Simulation summary

## interstitial N at the coincidence interface of B20 CoSi(001) with TiN(001), A = 0.77 nm² per solute, coincidence lattice of 4:9 surface meshes, azimuthal rotation 0°, TiN strained by -2.4% and -2.4%
r2SCAN results
remark: not checked against measurements; an idealized interface, with no sites tried inside the TiN; the host has moments that may be an artifact; the interface was relaxed in a higher electronic state
E_seg,FS (interstitial site in bulk CoSi, solute on the CoSi fracture surface, negative if favourable): -3.15 eV